[scalar-relativistic PBE0] isolated neutral Rb–Ag diatomic system, lowest state found, E(AB) − E(A) − E(B) (remark: not checked against measurements): interaction energy ΔE_int at 1.3 Å = 53.56 eV, interaction energy ΔE_int at 1.4 Å = 35.44 eV, interaction energy ΔE_int at 1.5 Å = 23.50 eV, interaction energy ΔE_int at 1.6 Å = 15.58 eV, interaction energy ΔE_int at 1.8 Å = 6.734 eV, interaction energy ΔE_int at 2 Å = 2.655 eV
[LAK on r2SCAN geometries] amorphous Ga-Zn mixed oxide with a molar Ga-to-Zn ratio of 1:2, Zn atom (neighbours O at 1.95, 1.98, 2.01 and 2.06 Å; H at 1.81 Å; nearest metal Ga at 2.89 Å; 1.81 Å from the defect) at interstitial H (charge 0; as H on metal; nearest metals Zn at 1.8 Å, Zn at 2.3 Å, Zn at 2.4 Å, Ga at 2.7 Å and Ga at 2.8 Å) (remark: a learned potential made the glass; the structure isn't a minimum in HSE06; this form is never the stable one in HSE06): s-like net spin within the atom's PAW radius = -0.007 electrons, p contribution to the atom's net spin in its projector augmented-wave (PAW) sphere = 0.002 electrons, net spin of d character in the atom's projector augmented-wave sphere = 0.049 electrons
[HSE06] nitrogen substituting for oxygen in amorphous InGaZnO4 generated with a cooling rate of 270 K/ps, fourfold-coordinated O site, originally 1.90 Å from Ga, 1.98 and 2.05 Å from two Zn, 2.19 Å from In (remark: a learned potential made the glass; not checked against measurements, and a related check on crystals missed; the RPA puts such levels lower in energy; one site in one model): (+/-) charge transition level below the CBM = 0.82 eV
[r2SCAN] magnesium oxide (MgO), Cr(Mg) center: number of unpaired spins in charge state +3 = 1, number of unpaired spins in charge state +2 = 2, number of unpaired spins in charge state +1 = 3, number of unpaired spins in charge state 0 = 4, Cr local moment for q = +3 (PAW sphere) = 1.20 μB, Cr local moment for q = +2 (PAW sphere) = 1.88 μB
[B2GP-PLYP-D3(BJ)//ωB97X-D3(BJ)] gaseous CoO2, name: cobalt dioxide (remark: the doublet is spin-contaminated, so the true gap may differ much; a ground state's spin is unsure): doublet–quartet electronic energy gap (E_D − E_Q) = 1.04 eV
[r2SCAN-D4//ωB97X-D3(BJ)] the gas-phase dissociative ionization e⁻ + TiOI → TiO⁺ + I + 2 e⁻ (remark: not checked against measurements): minimum energy thermochemically required for the reaction at 0 K = 10.24 eV
[r2SCAN+rVV10] polar Pca2_1 Hf0.5Zr0.5O2(001) slab between the (110) faces of two molybdenum electrodes shorted together, 8 cation planes thick, ordered alloy, bcc Mo strained to fit the film, abrupt single-domain model, polarization counted from cubic fluorite, with 1/2 O removed for each outermost cation at its top interface, polarized away from the top interface (remark: not checked against measurements): out-of-plane electric field E_film (negative if opposed to the polarization P) = -0.2 MV/cm
[LC-ωPBE-D3(BJ)/SMD//B3LYP-D4] the aqueous cleavage of the Ga-O bond of [Ga(OH)3-OSi(OH)3]⁻ (a cluster model of a silicate of Ga) by acid hydrolysis with H3O⁺, 3 further explicit waters, etchant at 1 mol/L, hydrolysis (remark: this method missed its lab check; includes the metal's uptake of water; the metal may hold too few waters; forms with a further bridge, which can be much lower, were left out): relative Gibbs energy of the pre-reactive complex (25 °C, separated reactants as zero) = -22.4 kJ mol⁻¹, free energy barrier to Ga–O bond breaking measured from the isolated reactants at 25 °C = 13.3 kJ mol⁻¹, Gibbs free energy of the product complex relative to the separated reactants at 25 °C = -4.1 kJ mol⁻¹
[HSE06 on r2SCAN+rVV10 geometries] layered hexagonal phase of ZnO containing sodium at 16.7% and aluminum at 16.7% of the cation sites, constrained to stay flat, cell and ions relaxed to zero stress, single Zn32Na8Al8O48 SQS cell (remark: not checked against measurements): ΔE_v relative to wurtzite (anion alignment) = -0.27 eV, CBM offset from the wurtzite phase with alignment at the anions = 0.10 eV
[r2SCAN molecular dynamics] pristine (-111) facet of m-HfO2, one impact of a neutral 5 eV O atom, incident along the normal, aimed at a point 0.1 Å from the highest Hf atom, on a line that passes 1.69 Å from O at the top and 0.10 Å from Hf 0.9 Å below the top, slab at 0 K, depths below the host's highest atom, negative above it (remark: the total energy wasn't well conserved; one trajectory, not a mean): potential energy change at 1.2 fs = -0.05 eV, potential energy change at 9.2 fs = -0.16 eV, potential energy change at 17.1 fs = -0.47 eV, potential energy change at 24.7 fs = -0.93 eV, potential energy change at 34.5 fs = 3.96 eV, potential energy change at 45.4 fs = -1.26 eV
[RPBE ΔSCF on r2SCAN+rVV10 geometries] bare Cu(111), I atom (in H2ISi; bonded to Si, and to 3 Cu of the surface) of reacted SiH2I2 (split into H2ISi (on Cu) and I (on Cu)), coverage 1.14 per nm² (remark: its lab check passed, but had no case like this; other products may be lower): I 3d5/2 BE (vs. E_F, one-point calibration to experiment) = 619.86 eV
[r2SCAN] O vacancy with added N near the interface of SiO2 on Si0.5Ge0.5(001) strained to Si, Si0.5Ge0.5 side of interface 1, d = 0.3 Å (remark: one site in one model; shallow levels aren't counted): charge state stable throughout the band gap of Si0.5Ge0.5 = -1 e
[RPBE//rev-vdW-DF2] formation of Al(CH3CH(CH2)CH3)Cl* and Cl* from Al(CH3CH(CH2)CH3)Cl2* on the Al3Ta(110) surface terminated by aluminum: activation barrier relative to the adsorbed reactant = 0.38 eV, E_TS relative to the gas-phase reactant = -0.59 eV
[ωB97X-D3(BJ)] gaseous SnH(NMe2)⁺, doublet, cation of: (dimethylamido)hydridotin: zero-point energy correction = 2.336 eV
[PBEsol] Ag self-diffusion along the Σ5 (310)[001] symmetric tilt grain boundary in fcc Ag (remark: the same calculation in r2SCAN missed its lab check): Arrhenius activation energy for diffusion along [001], including any point-defect formation term = 0.55 eV, Arrhenius activation energy for diffusion along [1-30], including any point-defect formation term = 0.84 eV, activation energy in the easiest direction minus the bulk value = -1.17 eV
[ωB97M-V//ωB97X-D3(BJ)] gas-phase dissociation AlMe(OSiH3)⁺ → AlMe⁺ + SiH3O (remark: not checked against measurements): dissociation energy at 0 K = 5.41 eV
[LAK + defect scattering theory] Al (Fm-3m), In(Al) center: residual resistivity per atomic percent in the dilute limit = 0.267 μΩ cm per at.%
[a collision-limit estimate on r2SCAN-D4//PBE0-D3(BJ)] gas-phase reaction ZnH(NEt2) → ZnH + NEt2 (remark: not checked against measurements): maximum possible log10 k∞ at 200 °C, k∞ in s⁻¹ = -12.7, maximum possible log10 k∞ at 300 °C, k∞ in s⁻¹ = -7.3, maximum possible log10 k∞ at 400 °C, k∞ in s⁻¹ = -3.6
[r2SCAN+rVV10] Ti-substitutional S in freestanding ML TiS3: charge state with the lowest formation energy at midgap E_F = 0.00 e
[RPA+rSE@PBEsol//r2SCAN+rVV10] AlCl3 on Si(100)(2×1) with a single OH and a single H on each dimer, the OH groups aligned on one side of the row, molecular adsorption, coverage 0.85 nm⁻² (remark: not checked against measurements; counts from the monomer, though the vapour can be largely dimers): adsorption energy, negative when adsorption is favourable = -1.98 eV
[RPBE + a wind-force scattering model] intermetallic RuAl (Pm-3m), hop of a host Al atom into an adjacent Al vacancy, 2.98 Å hop along (1, 0, 0) in fractional coordinates (remark: the same calculation in r2SCAN missed its lab check; not relaxed in its magnetic state; its sign is often wrong in transition metals): electron-wind parameter K = ρZ_wind for I ∥ jump vector, counted negative when the wind drives the atom along the electron flow = 106 μΩ cm
[ωB97X-V] the transition state of the gas-phase ligand exchange MoOF4 + Si2H6 → MoH(O)F3 + SiH3SiH2F, singlet path: incipient Si–F bond distance = 1.97 Å, Mayer bond order of the developing silicon–fluorine bond = 0.43
[RPBE//rev-vdW-DF2] CH3C(CH2)NH2 adsorbed on the Al-terminated θ-CuAl2(001) surface (remark: the same calculation in rev-vdW-DF2 missed its lab check on binding energies): free energy of adsorption with harmonic vibrational contributions at 200 °C and 10 Pa = 0.52 eV, free energy of adsorption with harmonic vibrational contributions at 300 °C and 10 Pa = 0.82 eV, free energy of adsorption with harmonic vibrational contributions at 400 °C and 10 Pa = 1.12 eV
[r2SCAN on r2SCAN+rVV10 geometries] Si32P4O74 model of phosphosilicate glass with one phosphorus atom per eight silicon atoms, reaction P-O + NH3 → P-NH2 + H-O of one molecule with one P-O bond, local environment of one typical 1.57 Å bond: 4 O around the attacked P, 1 P and 1 Si around the departing O, with a 134° bond angle at the latter (remark: the same calculation in r2SCAN+rVV10 missed its lab check on reaction energies; the glass is a bond-switching model; other bonds change too): ΔE_rxn (vs. free molecule + empty glass, negative = favourable) = 0.47 eV